With r2SCAN, we obtain for Be2Hg2ZnS5 [I-4m2] (-3.6% uniaxial strain along [110]) a calculated minimum direct band gap of 1.333 eV. Calculations on AlTiSr2O6 [Fm-3m, #225] with PET-OMAD-S (machine-learned potential) (remark: without LO-TO splitting) yield a highest phonon wavenumber at q = 0 (without LO–TO splitting) of 776 cm^-1.